| formula | case | functional | remark | result |
|---|---|---|---|---|
| amorphous InGaZnO4 | In atom (neighbours O at 2.01, 2.07, 2.09 and 2.17 Å; nearest metal Ga at 3.34 Å; 3.97 Å from the defect) at interstitial H (charge 0; as H on metal; nearest metals Zn at 1.8 Å, Zn at 2.7 Å, Ga at 3.0 Å, Ga at 3.3 Å and Ga at 3.3 Å) | HSE06 on r2SCAN geometries | a learned potential made the glass; this form is never the stable one in HSE06 | s-projected atomic spin population (PAW sphere) 0.000 electrons; α minus β p-electron population in the atom's PAW sphere 0.000 electrons; d contribution to the atomic spin moment inside the PAW sphere 0.000 electrons |
| amorphous In-Ga-Zn-O (In:Ga:Zn = 1:3:6) | Zn atom (neighbours O at 1.88, 1.96, 2.03 and 2.06 Å; nearest metal Zn at 2.80 Å; 2.29 Å from the defect) at an O vacancy (charge +1; the missing O was bonded to 1 Ga and 3 Zn; nearest metals Zn at 1.8 Å, Zn at 2.1 Å, Zn at 2.3 Å, Ga at 2.7 Å and Zn at 2.9 Å) | r²SCAN | a learned potential made the glass; this form is never the stable one in HSE06 | s-projected atomic spin population (PAW sphere) -0.001 electrons; α minus β p-electron population in the atom's PAW sphere -0.001 electrons; d contribution to the atomic spin moment inside the PAW sphere 0.004 electrons |
| In-Zn-O in the amorphous phase (In:Zn at. ratio 1:3) | Zn atom (neighbours O at 1.95, 1.98 and 2.04 Å; nearest metal Zn at 2.81 Å; 1.84 Å from the defect) with the most spin in its sphere at an O vacancy (charge +1; the missing O was bonded to 2 In and 2 Zn; nearest metals Zn at 1.8 Å, In at 2.1 Å, Zn at 2.2 Å, In at 2.9 Å and Zn at 3.0 Å) | r²SCAN | a learned potential made the glass; it may ionize in a larger cell; this form is never the stable one in HSE06 | s-projected atomic spin population (PAW sphere) 0.064 electrons; α minus β p-electron population in the atom's PAW sphere 0.050 electrons; d contribution to the atomic spin moment inside the PAW sphere -0.003 electrons |
| amorphous Ga-Zn oxide (Ga:Zn = 5:1) | O atom (neighbours Ga at 1.83 Å (which has 4 O), Zn at 1.91 Å (4 O), Ga at 1.91 Å (4 O); 2.11 Å from the defect) at an O vacancy (charge +1; the missing O was bonded to 2 Ga and 1 Zn; nearest metals Ga at 1.6 Å, Ga at 1.7 Å, Zn at 2.2 Å, Ga at 2.9 Å and Ga at 3.2 Å) | r²SCAN | a learned potential made the glass; this form is never the stable one in HSE06 | s-projected atomic spin population (PAW sphere) 0.010 electrons; α minus β p-electron population in the atom's PAW sphere 0.041 electrons |
| In-Zn-O in the amorphous phase (In:Zn at. ratio 1:2) | Zn atom (neighbours O at 1.94, 1.97, 2.00 and 2.14 Å; H at 1.97 Å; nearest metal Zn at 2.86 Å; 1.97 Å from the defect) at interstitial H (charge 0; as H on metal; nearest metals Zn at 1.8 Å, Zn at 2.0 Å, In at 2.2 Å, Zn at 3.1 Å and Zn at 3.1 Å) | LAK on r2SCAN geometries | a learned potential made the glass; the structure isn't a minimum in HSE06; this form is never the stable one in HSE06 | s-projected atomic spin population (PAW sphere) -0.007 electrons; α minus β p-electron population in the atom's PAW sphere -0.006 electrons; d contribution to the atomic spin moment inside the PAW sphere 0.028 electrons |
| amorphous Ga₂O₃ (a-Ga₂O₃) | H atom (neighbours Ga at 1.69 Å (which has 4 O), Ga at 1.72 Å (3 O); nearest O at 2.54 and 2.59 Å) at an O vacancy holding one H (charge 0; as H on metal; the missing O was bonded to 3 Ga; nearest metals Ga at 1.6 Å, Ga at 2.0 Å, Ga at 2.1 Å, Ga at 3.3 Å and Ga at 3.4 Å) | HSE06 on r2SCAN geometries | a learned potential made the glass; this form is never the stable one in HSE06 | s-projected atomic spin population (PAW sphere) 0.026 electrons |
| amorphous In-Ga-Zn oxide (In:Ga:Zn = 5:1:3) | In atom (neighbours O at 2.12, 2.14, 2.19, 2.21, 2.23 and 2.24 Å; nearest metal Zn at 2.91 Å; 3.86 Å from the defect) at interstitial H (charge 0; as H on metal; nearest metals Zn at 1.7 Å, In at 2.2 Å, Zn at 2.6 Å, Ga at 3.0 Å and Ga at 3.2 Å) | HSE06 on r2SCAN geometries | a learned potential made the glass; the structure isn't a minimum in HSE06; this form is never the stable one in HSE06 | s-projected atomic spin population (PAW sphere) -0.001 electrons; α minus β p-electron population in the atom's PAW sphere -0.001 electrons; d contribution to the atomic spin moment inside the PAW sphere 0.000 electrons |
| amorphous In-Ga-Zn-O (In:Ga:Zn = 1:3:2) | H atom (neighbours Zn at 1.60 Å (which has 4 O); nearest O at 2.52 and 2.56 Å) with the most spin in its sphere at interstitial H (charge 0; as H on metal; nearest metals Zn at 1.6 Å, Ga at 2.5 Å, Zn at 2.8 Å, Ga at 3.0 Å and In at 3.2 Å) | r²SCAN | a learned potential made the glass; the structure isn't a minimum in HSE06; this form is never the stable one in HSE06 | s-projected atomic spin population (PAW sphere) 0.208 electrons |
| amorphous In-Ga-Zn-O (In:Ga:Zn = 2:1:3) | O atom (neighbours In at 2.13 Å (which has 5 O), In at 2.16 Å (6 O), In at 2.20 Å (4 O), In at 2.32 Å (5 O); 3.13 Å from the defect) at an O vacancy (charge +1; the missing O was bonded to 3 In and 1 Zn; nearest metals Zn at 1.9 Å, In at 2.1 Å, In at 2.6 Å, In at 2.6 Å and In at 3.2 Å) | r²SCAN | a learned potential made the glass; it may ionize in a larger cell; this form is never the stable one in HSE06 | s-projected atomic spin population (PAW sphere) 0.007 electrons; α minus β p-electron population in the atom's PAW sphere 0.049 electrons |
| amorphous In-Ga-Zn oxide (In:Ga:Zn = 1:2:1) | In atom (neighbours O at 2.06, 2.09, 2.10, 2.13, 2.30 and 2.62 Å; nearest metal Ga at 2.95 Å; 4.78 Å from the defect) at an O vacancy (charge +1; the missing O was bonded to 1 In, 2 Ga and 1 Zn; nearest metals Ga at 1.8 Å, In at 1.9 Å, Ga at 2.1 Å, Zn at 2.5 Å and Zn at 3.5 Å) | HSE06 on r2SCAN geometries | a learned potential made the glass; this form is never the stable one in HSE06 | s-projected atomic spin population (PAW sphere) 0.001 electrons; α minus β p-electron population in the atom's PAW sphere 0.001 electrons; d contribution to the atomic spin moment inside the PAW sphere 0.000 electrons |
| Ga-Zn-O in the amorphous phase (Ga:Zn at. ratio 1:1) | Ga atom (neighbours O at 1.83, 1.84, 1.85 and 1.87 Å; nearest metal Ga at 3.06 Å; 4.98 Å from the defect) at an O vacancy holding one H (charge 0; as H on metal; the missing O was bonded to 2 Ga and 1 Zn; nearest metals Zn at 1.8 Å, Ga at 1.9 Å, Ga at 2.1 Å, Zn at 3.4 Å and Ga at 3.5 Å) | HSE06 on r2SCAN geometries | a learned potential made the glass; this form is never the stable one in HSE06 | s-projected atomic spin population (PAW sphere) 0.003 electrons; α minus β p-electron population in the atom's PAW sphere 0.003 electrons; d contribution to the atomic spin moment inside the PAW sphere 0.001 electrons |
| amorphous In-Ga-Zn oxide (In:Ga:Zn = 5:1:6) | In atom (neighbours O at 2.10, 2.11, 2.18, 2.19 and 2.26 Å; nearest metal Ga at 3.17 Å; 5.65 Å from the defect) at an O vacancy (charge +1; the missing O was bonded to 1 In and 3 Zn; nearest metals In at 2.0 Å, Zn at 2.4 Å, Zn at 2.5 Å, Zn at 2.7 Å and Zn at 3.7 Å) | HSE06 on r2SCAN geometries | a learned potential made the glass; this form is never the stable one in HSE06 | s-projected atomic spin population (PAW sphere) 0.004 electrons; α minus β p-electron population in the atom's PAW sphere 0.002 electrons; d contribution to the atomic spin moment inside the PAW sphere 0.001 electrons |
| amorphous In-Ga-Zn-O (In:Ga:Zn = 1:1:4) | Zn atom (neighbours O at 1.92, 1.95, 1.99 and 2.12 Å; nearest metal Ga at 2.87 Å; 2.28 Å from the defect) at an O vacancy holding one H (charge 0; as H on metal; the missing O was bonded to 4 Zn; nearest metals Zn at 1.5 Å, Zn at 2.3 Å, Zn at 2.9 Å, Zn at 3.1 Å and Zn at 3.2 Å) | r²SCAN | a learned potential made the glass; it may ionize in a larger cell; this form is never the stable one in HSE06 | s-projected atomic spin population (PAW sphere) 0.003 electrons; α minus β p-electron population in the atom's PAW sphere 0.004 electrons; d contribution to the atomic spin moment inside the PAW sphere 0.007 electrons |
| amorphous In-Ga oxide (In:Ga = 1:5) | Ga atom (neighbours O at 1.76, 1.83, 1.85 and 1.90 Å; nearest metal Ga at 2.97 Å; 4.24 Å from the defect) at an O vacancy (charge +1; the missing O was bonded to 1 In and 2 Ga; nearest metals Ga at 2.1 Å, In at 2.1 Å, Ga at 2.6 Å, Ga at 2.9 Å and Ga at 3.4 Å) | LAK on r2SCAN geometries | a learned potential made the glass; it may ionize in a larger cell; this form is never the stable one in HSE06 | s-projected atomic spin population (PAW sphere) 0.008 electrons; α minus β p-electron population in the atom's PAW sphere 0.007 electrons; d contribution to the atomic spin moment inside the PAW sphere 0.001 electrons |
| amorphous In-Ga-Zn-O (In:Ga:Zn = 1:1:2) | O atom (neighbours Zn at 1.95 Å (which has 4 O), In at 2.18 Å (4 O), In at 2.19 Å (6 O), In at 2.23 Å (5 O); 2.85 Å from the defect) at an O vacancy (charge +1; the missing O was bonded to 2 In and 2 Zn; nearest metals Zn at 1.9 Å, In at 2.0 Å, In at 2.5 Å, Zn at 3.0 Å and Ga at 3.4 Å) | HSE06 on r2SCAN geometries | a learned potential made the glass; this form is never the stable one in HSE06 | s-projected atomic spin population (PAW sphere) 0.007 electrons; α minus β p-electron population in the atom's PAW sphere 0.049 electrons |
| Ga-Zn-O in the amorphous phase (Ga:Zn at. ratio 2:1) | Zn atom (neighbours O at 1.92, 1.95 and 2.03 Å; nearest metal Zn at 2.98 Å; 1.91 Å from the defect) at an O vacancy (charge +1; the missing O was bonded to 2 Ga and 1 Zn; nearest metals Zn at 1.9 Å, Ga at 1.9 Å, Ga at 2.5 Å, Ga at 3.1 Å and Ga at 3.2 Å) | r²SCAN | a learned potential made the glass; this form is never the stable one in HSE06 | s-projected atomic spin population (PAW sphere) 0.028 electrons; α minus β p-electron population in the atom's PAW sphere 0.031 electrons; d contribution to the atomic spin moment inside the PAW sphere 0.010 electrons |
| Ga-Zn-O in the amorphous phase (Ga:Zn at. ratio 1:2) | Zn atom (neighbours O at 1.95, 1.96, 2.02 and 2.10 Å; H at 1.86 Å; nearest metal Zn at 2.88 Å; 1.86 Å from the defect) at interstitial H (charge 0; as H on metal; nearest metals Zn at 1.9 Å, Zn at 1.9 Å, Zn at 2.8 Å, Ga at 2.9 Å and Ga at 3.4 Å) | HSE06 on r2SCAN geometries | a learned potential made the glass; the structure isn't a minimum in HSE06; this form is never the stable one in HSE06 | s-projected atomic spin population (PAW sphere) -0.008 electrons; α minus β p-electron population in the atom's PAW sphere 0.005 electrons; d contribution to the atomic spin moment inside the PAW sphere 0.044 electrons |